[RPBE//rev-vdW-DF2] reaction Co(acac)2* → Co(CH3C(O)CHC(CH2)O)(acac)* + H* on Si-terminated CoSi2(111), acac: acetylacetonate (remark: the reactant is unbound in this method, so this means little): forward barrier E_a,fwd, referenced to the adsorbed reactant = 0.36 eV
[detailed balance with unit sticking on r²SCAN+rVV10//rev-vdW-DF2] cyclo-CH(CH3)CH2CH2CH2CH2_ads at the Ir(111) surface (remark: the same calculation in rev-vdW-DF2 missed its lab check on binding energies): desorption rate constant at 200 °C, log10(k/s⁻¹) = 6.0, desorption rate constant at 300 °C, log10(k/s⁻¹) = 7.9, desorption rate constant at 400 °C, log10(k/s⁻¹) = 9.2
[PBE0-D3(BJ)//ωB97X-D3(BJ)] dissociative attachment process e + MgH(OH) → H + Mg(OH)⁻ in the gas phase (remark: not checked against measurements): reaction threshold energy from thermochemistry at 0 K = 1.68 eV
[r²SCAN-D4//ωB97X-D3(BJ)] gas-phase complex formed between NbF5 and (CH3)3CNH2 before protolysis releases HF and leaves Nb((CH3)3CNH)F4, 2S+1 = 1 (remark: not checked against measurements): H(298 K) − ΣH(free reactants, 298 K) = -126.8 kJ/mol
[r²SCAN-D4//ωB97X-D3(BJ)] pre-reaction complex for the gas-phase abstraction reaction SiH(CH3)3 + O → Si(CH3)3 + OH, triplet state (remark: not checked against measurements): H(298 K) − ΣH(free reactants, 298 K) = -15.7 kJ/mol
[PBEsol on r²SCAN+rVV10 geometries] t-HfO2 (001) slab in vacuum (P42/nmc, 6 cation layers), HCl adsorbed on both surfaces at 1 per 25 Å² each, indexed to lattice parameters 3.6, 3.6 and 5.2 Å (remark: not checked against measurements; the film left that phase as it relaxed, and what it became depends on the search): surface excess energy per unit area relative to the parent crystal and gaseous HCl at 0 K, averaged over both sides = 0.160 J m-2, ΔE vs. bulk m-phase (P21/c) and free HCl at 0 K = 177.2 meV per cation, reaction energy per HCl taken up by the bare film (negative if exothermic) = -2.037 eV
[r²SCAN with a full core hole] amorphous In-Ga-Zn oxide (In:Ga:Zn = 1:3:6), O atom (of a hydroxyl; neighbours Ga at 1.89 Å (which has 4 O), Zn at 2.06 Å (4 O); H at 0.965 Å; 0.97 Å from the defect) at interstitial H (charge +1; as a hydroxyl; nearest metals Ga at 2.4 Å, Zn at 2.6 Å, Zn at 2.7 Å, Zn at 2.8 Å and Ga at 3.2 Å), 1 eV broadening, energy scale calibrated to ZnO's measured peak (remark: not checked against measurements; a learned potential made the glass): O K-edge XANES peak height (absolute cross section, peak 1 of 4) = 1.09 Mb, O K-edge absorption cross section at the 2nd of 4 peaks = 1.04 Mb, maximum cross-section of the 3rd of 4 peaks in the O K-edge absorption spectrum = 0.64 Mb, O K-edge NEXAFS peak height (absolute cross section, 4th of 4 peaks) = 0.46 Mb
[ωB97M-V//ωB97X-D3(BJ)] gas-phase dissociative ionization e⁻ + GeMe(OH)2 → Ge(OH)2⁺ + CH3 + 2 e⁻ (remark: not checked against measurements): reaction threshold energy from thermochemistry at 0 K = 10.65 eV
[harmonic transition-state theory on r²SCAN+rVV10//rev-vdW-DF2] dissociation of adsorbed CH2CH into adsorbed CH2 and adsorbed CH on the Ru/Si-terminated (110) surface of CsCl-type RuSi (remark: the same calculation in rev-vdW-DF2 missed its lab check on barriers): base-10 logarithm of the forward reaction rate constant in s⁻¹ at 200 °C = -4.0, base-10 logarithm of the forward reaction rate constant in s⁻¹ at 300 °C = -1.0, base-10 logarithm of the forward reaction rate constant in s⁻¹ at 400 °C = 1.1, log10 of the backward rate constant in site⁻¹ s⁻¹ at 300 °C and unit coverages = 6.4
[RPBE ΔSCF on r²SCAN+rVV10 geometries] gaseous triethylantimony (SbEt3), C atom (bonded to 3 H and C; one of 3 alike), free gas-phase molecule (remark: its lab check passed, but lacked some of these elements): C 1s core-electron binding energy (CEBE) relative to vacuum after calibration to a single measured line = 290.33 eV, E_B(C 1s) − E_B(C 1s of C bonded to 4 H in gas-phase CH4) = -0.51 eV
[transition-state theory on optB88-vdW//r²SCAN+rVV10] amorphous WO3 slab with a surface OH density of 4.1 per nm², modeling the native oxide on tungsten, reaction Hf(NEtMe)4 → Hf(NEtMe)3* + NEtMe* (Hf(NEtMe)4 = tetrakis(ethylmethylamido)hafnium), supercell area 1.46 nm², p_gas = 10 Pa (remark: r2SCAN+rVV10 missed its lab check on sticking probabilities; from a constrained structure, not a true saddle; one patch of a glass that a learned potential made; with estimated vibrations): log10(k/s⁻¹) from the adsorbed state at 250 °C = 10.0
[r²SCAN+rVV10] Sn(NMe2)4 adsorbed on chlorinated rutile TiO2(110), with 2.6 terminal Cl and 2.6 bridging Cl per nm², molecular adsorption, coverage 0.87 nm⁻² (remark: not checked against measurements; the gap nearly closes, so it's sensitive to the cell and method; depends on the slab's thickness; a bond of the surface opens): ΔE_ads (negative means binding) = -1.22 eV